{"formula": "rhombohedral tantalum niobium tungsten carbide TaNbW2C3", "sg": "R3m", "case": "N_{C} center (site 3 of 3), 1 in 12", "xc": "SOGGA", "density of states within about 0.4 eV of the Fermi level [states/eV per atom]": 0.456}
{"formula": "trigonal Pu2O2S", "sg": "P-3m1", "case": "neutral Va_{S} center, 30-atom cell, from the pure elements", "xc": "DFT-r2SCAN", "remark": "doubtful: it includes the strain energy of another functional's geometry", "formation energy [eV]": 4.2}
{"formula": "W3Mo2S6Se4", "sg": "Cm", "xc": "HISS", "computed smallest direct gap [eV]": 2.244, "hole mass (harmonic mean over directions) [m_e]": 0.678}
{"formula": "orthorhombic intermetallic Au3Cu13", "sg": "Amm2", "case": "Ga_{Au} center (next to 2 Au and 10 Cu), 1 in 6", "xc": "DFT-HSE06", "density of states within about 0.4 eV of the Fermi level [states/eV per atom]": 0.219}
{"formula": "HoOF", "sg": "R-3m", "case": "(0001) surface, 6.3 Å film", "xc": "HSEsol", "computed band gap [eV]": 5.8}
{"formula": "hexagonal intermetallic La6InPb2", "sg": "P-62m", "xc": "mBEEF", "density of states within about 0.4 eV of the Fermi level [states/eV per atom]": 1.316}
{"formula": "tetragonal sodium thallium niobium oxide Na2TlNbO4", "sg": "I-42m", "xc": "vdW-DF3-opt1", "hole mass (harmonic mean over directions) [m_e]": 1.968}
{"formula": "monoclinic calcium tantalum oxide Ca2Ta2O7", "sg": "C2/m", "case": "(110)-oriented surface, 10.9 Å film", "xc": "HSE12+SOC", "ionization potential [eV]": 7.9}
{"formula": "rhombohedral intermetallic BaCa", "sg": "R-3m", "case": "Sr_{Ca} center, 1 in 16", "xc": "DFT-r2SCAN", "substitution energy [eV]": -0.1}
{"formula": "tetragonal titanium oxide Ti4O5", "sg": "I4/m", "xc": "r²SCAN+rVV10", "density of states within about 0.4 eV of the Fermi level [states/eV per atom]": 0.475}
{"formula": "rhombohedral intermetallic Sr2CuGa", "sg": "R3m", "case": "Ca_{Sr} center (site 1 of 2), 1 in 14", "xc": "r²SCAN+D3(BJ)-ATM", "density of states within about 0.4 eV of the Fermi level [states/eV per atom]": 0.740}
{"formula": "orthorhombic intermetallic Ca2Al3Ga5", "sg": "C222", "xc": "DFT-PBEsol", "formation energy [eV per atom]": -0.4}